Q: What does r²SCAN+D3(BJ) give for Ga5P2As3 (Imm2, orthorhombic)?
A: The hole effective mass (harmonic mean over directions) is 0.200 m₀.

Task: estimate the GLLB-SC result for an isolated sheet of PtZrTiS6.
Answer: CBM effective mass 1.22 m₀

Task: estimate the MACE-MPA-0+D3(BJ) (machine-learned potential) result for Ba2SrTi3O9 (P3m1, trigonal) (-2% uniaxial strain along [1-100]).
Answer: E_strain 3.757 meV/atom and uniaxial tensile stress (negative in compression) -5.030 GPa

Q: What does PBE+D3(BJ) give for ZrPtS2Se2 (P-3m1)?
A: The near-Fermi-level density of states (DOS, window half-width ≈ 0.4 eV) is 0.153 states/eV per atom, the modulus of rigidity (Hill average) is 32.81 GPa, the polycrystalline Young's modulus (Hill) is 79.37 GPa, the single-crystal elastic constant C11 is 147.4 GPa, the single-crystal elastic constant C12 is 37.21 GPa and the single-crystal elastic constant C13 is 17.21 GPa.

Task: estimate the HSE06 result for In7GaGeSe7 (P3m1, trigonal).
Answer: calculated bandgap energy 0.00 eV

Task: estimate the PBE result for SrCdO2 (R-3m).
Answer: single-crystal elastic constant C33 153.8 GPa, single-crystal elastic constant C44 33.38 GPa, ν (Hill average) 0.355, v_L (polycrystal) 4.768 km s⁻¹, transverse elastic wave velocity in the polycrystal 2.263 km s⁻¹ and θ_D from the mean sound velocity 303.3 K

Task: estimate the PBE result for Ru4GeC3 (R3m, rhombohedral).
Answer: average volume per atom 12.9 Å³ per atom

Task: estimate the HSE06@PBE result for SnSiSe4 (C2, monoclinic).
Answer: calculated bandgap energy 1.79 eV

Q: What does PBE give for HfNb5N6 (P-31m, trigonal)?
A: The formation energy per atom is -1.02 eV/atom.

Task: estimate the PET-OMAD-S (machine-learned potential) result for Cu2Ga2SSe3 (C2) (remark: without LO-TO splitting).
Answer: top zone-centre optical mode 316 1/cm

Task: estimate the rev-vdW-DF2 result for WTi3SSe7 (P3m1).
Answer: average volume per atom 21.2 Å³ per atom

Q: What does PBE give for Sc2AlN3 (I4/mmm, tetragonal) (-1.2% biaxial strain in the (110) plane) (remark: doubtful)?
A: The lowest Γ-point phonon frequency excluding acoustic modes (imaginary reported as negative) is -78.28 1/cm.